Computed values

MgYPd (space group P-62m) by r²SCAN -> atomic volume 22 Å^3/atom
Cs2PbF2Br4 (space group #139) by GGA-PBEsol -> calculated E_g^dir 0.976 eV
W2MoS2Se2Te2 (space group #156) by LDA (remark: doubtful: the gap is so narrow that the bands may be crossed or inverted) -> calculated E_g^dir 0.347 eV
PdAs2O6 (space group P-31m), +1% biaxial strain in the (10-10) plane, other dimensions held by r²SCAN -> ⟨d_NN⟩ 1.888 Å, min. Pd–1NN distance 2.239 Å, maximum first-shell Pd–neighbour separation r_max 2.255 Å
Mg2BiI (space group #123) by TM -> N(E) within ~0.2 eV of E_F 0.303 states/eV per atom, Fermi velocity averaged over the Fermi surface 5.269 10⁵ m/s
Hf2Ti3CN4 (space group #107) by optB86b-vdW -> N(E) within ~0.2 eV of E_F 0.376 states/eV per atom
MgAu4As2 (space group #136) by MACE-MPA-0 (machine-learned potential) (remark: without LO-TO splitting) -> highest optical phonon frequency at Γ 263 cm^-1
ordered RbTe0.5Se0.5S2 (space group #1) by HSE03+SOC -> calculated E_g^dir 1.837 eV
double perovskite Sr2FeMoO6 (space group #87) by HSE (remark: doubtful) -> maximum site-projected spin moment 4.052 μB
CdSnZn2O4 (space group #10) by HSE -> calculated energy gap 0.7 eV
ordered AgIn0.5Ga0.5S2 (space group #121) by HSE -> calculated energy gap 1.6 eV
CsCaSbCl6 (space group #149), biaxially strained by +0.5% in the (0001) plane by HSE -> strain perpendicular to the (0001) plane -0.689 %
CoTeCl (space group #12) by rVV10 -> B_0 38 GPa
C2H5O3Re (space group #14), pressurized to 1.5 GPa by HSE06+D3 -> calculated E_g^dir 5.027 eV
NaLiZnS2 (space group #156) by TASK -> electron effective mass 0.29 m0
Rb2MgH4 (space group #139) by r²SCAN -> heat of formation -0.3 eV per atom
B2 RhAl, biaxially strained by +1% in the (110) plane by HSE -> N(E) within ~0.2 eV of E_F 0.174 states/eV per atom, Fermi velocity averaged over the Fermi surface 8.183 10⁵ m/s
Ta7Cr (space group R-3m) by SevenNet-l3i5 (machine-learned potential) -> G_Hill 29.01 GPa, Young's modulus (Voigt–Reuss–Hill average) 83.02 GPa, elastic constant C11 230.9 GPa, elastic constant C12 169.7 GPa, elastic constant C13 190.5 GPa, elastic constant C33 246.0 GPa
Ag4ZrTe4 (space group #121) by GGA-PBEsol -> atomic volume 29 Å^3/atom
PtCu3Al6 (space group P3m1), +2.4% biaxial strain in the (0001) plane by BEEF-vdW -> N(E) within ~0.2 eV of E_F 0.292 states/eV per atom, E_strain 11.88 meV/atom, average in-plane stress (tensile positive) 4.789 GPa
NdAlSi2 (space group #164) by LDA -> magnetic moment per atom 0.9 μ_B/atom
NaAc2OsSe6 (space group Fm-3m) by GGA-PBEsol -> atomic volume 25 Å^3/atom
YScAu2Si2 (space group #156) by GGA-PBEsol -> atomic volume 18 Å^3/atom
ordered In0.75Ga0.25P0.5As0.5 (space group #5) by PET-MAD-S 1.6+D3(BJ) (machine-learned potential) -> atomic volume 25 Å^3/atom
cubic Mn3B7O13Br boracite, spin-parallel state by TASK -> maximum site-projected spin moment 4.644 μB
Pt3ZnPbSb (space group #1) by SevenNet-l3i5 (machine-learned potential) (remark: doubtful: it relaxed to a cell whose proportions differ from the given one's by over 8%) -> heat of formation -0.3 eV per atom
La3O (space group P6322), on the lattice of Y3O by r²SCAN -> N(E) within ~0.2 eV of E_F 1.066 states/eV per atom
Sc2CoAlGe (space group #12) by HSE -> heat of formation -0.6 eV per atom
Sr3Sc4O9 (space group #146) by rigid-ion Morse (force field) (remark: doubtful) -> elastic constant C44 48.37 GPa, ν_VRH 0.297, longitudinal sound velocity v_l (polycrystalline) 7.002 km s⁻¹, transverse elastic wave velocity in the polycrystal 3.761 km s⁻¹, θ_D from elastic constants 519.3 K
TiS2, ultrathin sheet, strained +2% along both in-plane axes by r²SCAN (remark: without LO-TO splitting) -> highest optical phonon frequency at Γ 376 cm^-1
AsTaO4 (space group #36) by SevenNet-l3i5 (machine-learned potential) -> heat of formation -2.0 eV per atom
PuPd2Si2 (space group #139), biaxially strained by +0.8% in the (110) plane by GGA-PBEsol -> atomic volume 17 Å^3/atom